First-principles data

Within rev-vdW-DF2//r²SCAN+rVV10, the reaction [C5H4N]* + Mo(CO)6 → [C5H4N]Mo(CO)5* + CO at a full inhibitor layer of pyridine (bound by pyridine → C5H4N* + ½ H2; 4.5 per nm²) on clean TiN (100) facet (in-plane cell area 1.78 nm²) (remark: not checked against measurements; from a constrained structure, not a true saddle; its electronic state is in doubt) is found to have an activation barrier (from the adsorbed state) of 5.62 eV.